We ran r²SCAN-D4//ωB97X-D3(BJ) on the gas-phase dissociation CBrI3 → CBrI2 + I (remark: not checked against measurements) and found that its ΔE_diss(0 K) is 1.37 eV.
When gas-phase XeF2 fragmenting into XeF and atomic fluorine is calculated with ωB97M-V//ωB97X-D3(BJ) (remark: not checked against measurements), the ΔE_diss(0 K) is 2.22 eV.
We ran B2GP-PLYP-D3(BJ)//ωB97X-D3(BJ) on gas-phase MoO2(NH2)2 fragmenting into MoO(NH2)2 and atomic oxygen (remark: not checked against measurements; a ground state's spin is unsure) and found that its ΔE_diss(0 K) is 6.94 eV.
When the gas-phase dissociation SiH3(NsBu2) → SiH2(NsBu2) + H is calculated with ωB97M-V//ωB97X-D3(BJ) (remark: not checked against measurements), the ΔE_diss(0 K) is 3.80 eV.
We ran PBE0-D3(BJ)//ωB97X-D3(BJ) on gas-phase TaCl2 fragmenting into TaCl and atomic chlorine (remark: not checked against measurements; includes a large, rough spin-orbit shift; a ground state's spin is unsure) and found that its ΔE_diss(0 K) is 5.28 eV.
We ran B2GP-PLYP-D3(BJ)//ωB97X-D3(BJ) on the gas-phase dissociation MoOCl(NEt2) → MoO(NEt2) + Cl (remark: not checked against measurements; a ground state's spin is unsure) and found that its ΔE_diss(0 K) is 4.50 eV.
When gas-phase BH(PH3) fragmenting into B(PH3) and atomic hydrogen is calculated with PBE0-D3(BJ)//ωB97X-D3(BJ) (remark: not checked against measurements; a ground state's spin is unsure), the ΔE_diss(0 K) is 4.03 eV.
We ran B2GP-PLYP-D3(BJ)//ωB97X-D3(BJ) on the gas-phase dissociation Zr(NMe2)2(OH)2 → Zr(NMe2)(OH)2 + NMe2 (remark: not checked against measurements) and found that its ΔE_diss(0 K) is 3.75 eV.
We ran r²SCAN-D4//ωB97X-D3(BJ) on gas-phase NbFCl3 fragmenting into NbCl3 and atomic fluorine (remark: not checked against measurements) and found that its ΔE_diss(0 K) is 5.69 eV.
When the gas-phase dissociation TiCl3(acac) → TiCl3 + acac (acac: acetylacetonato) is calculated with r²SCAN-D4//ωB97X-D3(BJ) (remark: not checked against measurements), the ΔE_diss(0 K) is 4.07 eV.
When the gas-phase dissociation Sn(OH)3 → Sn(OH)2 + OH is calculated with B2GP-PLYP-D3(BJ)//ωB97X-D3(BJ) (remark: not checked against measurements), the ΔE_diss(0 K) is 1.70 eV.
When the gas-phase dissociation Mg(tBu)Cl → MgCl + tBu is calculated with r²SCAN-D4//ωB97X-D3(BJ) (remark: not checked against measurements), the ΔE_diss(0 K) is 1.68 eV.
When the reaction HfF(OH)3(g) → HfF(OH)2(g) + OH(g) is calculated with CCSD(T)//ωB97X-D3(BJ) (remark: not checked against measurements), the ΔE_diss(0 K) is 5.72 eV.
We ran PBE0-D3(BJ)//ωB97X-D3(BJ) on the reaction MoCl(OH)(g) → MoCl(g) + OH(g) (remark: not checked against measurements) and found that its ΔE_diss(0 K) is 3.93 eV.
When the gas-phase dissociation GaF3(SMe2) → GaF3 + Me2S is calculated with r²SCAN-D4//ωB97X-D3(BJ) (remark: not checked against measurements), the ΔE_diss(0 K) is 1.43 eV.
When the gas-phase dissociation Rh(SiH3)(CO)3 → Rh(SiH3)(CO)2 + CO is calculated with B2GP-PLYP-D3(BJ)//ωB97X-D3(BJ) (remark: not checked against measurements), the ΔE_diss(0 K) is 1.37 eV.
When the gas-phase dissociation Ir(allyl)(CO)3 → Ir(allyl)(CO)2 + CO is calculated with B2GP-PLYP-D3(BJ)//ωB97X-D3(BJ) (remark: not checked against measurements), the ΔE_diss(0 K) is 0.91 eV.
When the gas-phase dissociation SiF3(NH2) → SiF2(NH2) + F is calculated with CCSD(T)//ωB97X-D3(BJ) (remark: not checked against measurements), the ΔE_diss(0 K) is 7.09 eV.
We ran r²SCAN-D4//ωB97X-D3(BJ) on the separation of gas-phase Ir(N2) into neutral Ir and N2 fragments (remark: not checked against measurements) and found that its ΔE_diss(0 K) is 1.32 eV.
When the gas-phase dissociation Hdmpd → dmpd + H (parent molecule: 2,4-dimethyl-1,3-pentadiene, dmpd: 2,4-dimethylpentadienyl radical) is calculated with ωB97M-V//ωB97X-D3(BJ) (remark: not checked against measurements), the ΔE_diss(0 K) is 3.56 eV.
When the gas-phase dissociation HOF → OH + F is calculated with CCSD(T)//ωB97X-D3(BJ) (remark: not checked against measurements), the ΔE_diss(0 K) is 1.99 eV.
When the gas-phase dissociation AlMe3(PH3) → AlMe3 + PH3 is calculated with CCSD(T)//ωB97X-D3(BJ) (remark: not checked against measurements), the ΔE_diss(0 K) is 0.40 eV.
When the gas-phase dissociation RhCp(NCMe) → Rh(NCMe) + Cp (NCMe: acetonitrile) is calculated with B2GP-PLYP-D3(BJ)//ωB97X-D3(BJ) (remark: not checked against measurements), the ΔE_diss(0 K) is 3.19 eV.
When the gas-phase dissociation TiCl3(NEt2) → TiCl3 + NEt2 is calculated with ωB97M-V//ωB97X-D3(BJ) (remark: not checked against measurements), the ΔE_diss(0 K) is 2.91 eV.
When the gas-phase dissociation InMe2Cl → InMe2 + Cl is calculated with B2GP-PLYP-D3(BJ)//ωB97X-D3(BJ) (remark: not checked against measurements), the ΔE_diss(0 K) is 4.30 eV.
When the gas-phase dissociation GeCl2(NHMe2) → GeCl(NHMe2) + Cl is calculated with B2GP-PLYP-D3(BJ)//ωB97X-D3(BJ) (remark: not checked against measurements), the ΔE_diss(0 K) is 4.15 eV.
When the gas-phase dissociation Fe(CO)4(CNMe) → Fe(CO)4 + CNMe (CNMe: methyl isocyanide) is calculated with B2GP-PLYP-D3(BJ)//ωB97X-D3(BJ) (remark: not checked against measurements; the double hybrid and the other functionals disagree; a ground state's spin is unsure; spin-contaminated), the ΔE_diss(0 K) is 3.59 eV.
When gas-phase SiF3Br fragmenting into SiF3 and atomic bromine is calculated with ωB97M-V//ωB97X-D3(BJ) (remark: not checked against measurements), the ΔE_diss(0 K) is 4.25 eV.
When the gas-phase dissociation AlCl2(NSi2H6) → AlCl2 + NSi2H6 is calculated with r²SCAN-D4//ωB97X-D3(BJ) (remark: not checked against measurements), the ΔE_diss(0 K) is 4.48 eV.
When the gas-phase dissociation GaCl(OiPr) → GaCl + OiPr is calculated with B2GP-PLYP-D3(BJ)//ωB97X-D3(BJ) (remark: not checked against measurements), the ΔE_diss(0 K) is 1.65 eV.
When the reaction CF3CH2OH(g) → CF3(g) + CH2OH(g) (parent molecule: 2,2,2-trifluoroethanol) is calculated with r²SCAN-D4//ωB97X-D3(BJ) (remark: not checked against measurements), the ΔE_diss(0 K) is 3.72 eV.
When the gas-phase dissociation Si(OMe)3(OPh) → Si(OMe)3 + OPh is calculated with PBE0-D3(BJ)//ωB97X-D3(BJ) (remark: not checked against measurements), the ΔE_diss(0 K) is 4.34 eV.